First-principles data

With r²SCAN+rVV10, we obtain for aminated monoclinic HfO₂(001) (3.8 bridging NH₂/nm², 3.8 bridging OH/nm²) after adsorption of 5.7 HF/nm² (1.05 nm² cell) (remark: a rebuilt layer, which a real surface needn't reach; the starting surface has a lower form) a mean Bader charge before modification of surface O bonded to 1 H of the added atoms of -1.29 e, a q_O from Bader analysis, averaged over surface O with 1 bonded added H, after modification of -1.31 e, an average initial length of the O–Hf back bonds left unbroken by the modification, for surface O atoms that bond to 1 added H of 1.999 angstrom and a mean O–Hf back-bond length after modification, intact back bonds of surface O bonded to 1 added H of 2.118 angstrom.
Calculations on mixed H/Cl-terminated Si(110), made from the one-H-per-top-Si-atom surface by replacing 2.4 H per nm² with Cl (1.25 nm² cell) with r²SCAN+rVV10 yield a mean Bader charge before modification of surface Si bonded to 1 Cl of the added atoms of 0.67 e, a q_Si from Bader analysis, averaged over surface Si with 1 bonded added Cl, after modification of 0.54 e, a mean Si–Si back-bond length before modification, for back bonds that stay intact, surface Si bonded to 1 of the added Cl of 2.346 angstrom and an avg. Si-Si back bond length, modified surface, intact bonds, surface Si with 1 added Cl of 2.346 angstrom.
With r²SCAN+rVV10, we obtain for the HCl-exposed hydroxylated wurtzite ZnO(0001) surface (initially 5.6 bridging OH per nm², 1.8 HCl per nm² adsorbed) (1.08 nm² cell) (remark: a rebuilt layer, which a real surface needn't reach; the polar slab has an unscreened field) a mean Bader charge before modification of surface Zn bonded to 1 Cl of the added atoms of 1.30 e, a q_Zn from Bader analysis, averaged over surface Zn with 1 bonded added Cl, after modification of 1.29 e, an average initial length of the Zn–O back bonds left unbroken by the modification, for surface Zn atoms that bond to 1 added Cl of 1.991 angstrom and a mean Zn–O back-bond length after modification, intact back bonds of surface Zn bonded to 1 added Cl of 1.998 angstrom.
With r²SCAN+rVV10, we obtain for TiO₂(101) (anatase, initially bare) after HCl adsorption to a surface coverage of 3.4 per square nanometer (1.16 nm² cell) a mean Bader charge before modification of surface Ti bonded to 1 Cl of the added atoms of 2.30 e, a q_Ti from Bader analysis, averaged over surface Ti with 1 bonded added Cl, after modification of 2.34 e, an average initial length of the Ti–O back bonds left unbroken by the modification, for surface Ti atoms that bond to 1 added Cl of 1.912 angstrom and a mean Ti–O back-bond length after modification, intact back bonds of surface Ti bonded to 1 added Cl of 1.967 angstrom.
With r²SCAN+rVV10, we obtain for AlN(10-10), with one F on each top Al and one H on each top N, after replacing 4.3 N per nm² by 3 F each (0.93 nm² cell) (remark: a rebuilt layer, which a real surface needn't reach) a mean Bader charge before modification of surface Al bonded to 1 F of the added atoms of 2.52 e, a q_Al from Bader analysis, averaged over surface Al with 1 bonded added F, after modification of 2.54 e, an average initial length of the Al–N back bonds left unbroken by the modification, for surface Al atoms that bond to 1 added F of 1.887 angstrom and a mean Al–N back-bond length after modification, intact back bonds of surface Al bonded to 1 added F of 1.881 angstrom.
With r²SCAN+rVV10, we obtain for a rearranged configuration of a-Si₃N₄ with surface NH₂ and NH after HF adsorption at 5.2 molecules/nm² (1.16 nm² cell) (remark: a rebuilt layer, which a real surface needn't reach; one patch of a glass that a learned potential made) a mean Bader charge before modification of surface N bonded to 1 H of the added atoms of -2.39 e, a q_N from Bader analysis, averaged over surface N with 1 bonded added H, after modification of -2.01 e, an average initial length of the N–Si back bonds left unbroken by the modification, for surface N atoms that bond to 1 added H of 1.750 angstrom and a mean N–Si back-bond length after modification, intact back bonds of surface N bonded to 1 added H of 1.715 angstrom.
With r²SCAN+rVV10, we obtain for initially bare α-Al2O3(0001), after replacing 2.9 O per nm² by 2 F each (1.37 nm² cell) a mean Bader charge before modification of surface Al bonded to 1 F of the added atoms of 2.58 e, a q_Al from Bader analysis, averaged over surface Al with 1 bonded added F, after modification of 2.60 e, an average initial length of the Al–O back bonds left unbroken by the modification, for surface Al atoms that bond to 1 added F of 1.835 angstrom and a mean Al–O back-bond length after modification, intact back bonds of surface Al bonded to 1 added F of 1.851 angstrom.
Calculations on Cu(110) slab, initially bare, with N surface coverage of 16.7 atoms per square nanometre (0.72 nm² cell) with r²SCAN+rVV10 (remark: a rebuilt layer, which a real surface needn't reach; the slab may be too thin) yield an average Bader charge before modification on lifted surface Cu bonded to 2 added N of 0.00 e, a mean Bader charge after the modification, lifted surface Cu bonded to 2 N of the added atoms of 0.57 e, an initial (pre-modification) average length of the surviving Cu–Cu back bonds of a lifted surface Cu that gains 2 N from the added atoms of 2.504 angstrom and a bond length d_avg after modification (unbroken backbonds to Cu neighbors, lifted surface Cu coordinated to 2 added N) of 2.631 angstrom.
With r²SCAN+rVV10, we obtain for siloxane-bridged α-quartz SiO₂(0001) with 0.7 HF/nm² adsorbed on the bare surface (1.44 nm² cell) (remark: a rebuilt layer, which a real surface needn't reach) a mean Bader charge before modification of surface Si bonded to 1 F of the added atoms of 3.35 e, a q_Si from Bader analysis, averaged over surface Si with 1 bonded added F, after modification of 3.37 e, an average initial length of the Si–O back bonds left unbroken by the modification, for surface Si atoms that bond to 1 added F of 1.607 angstrom and a mean Si–O back-bond length after modification, intact back bonds of surface Si bonded to 1 added F of 1.606 angstrom.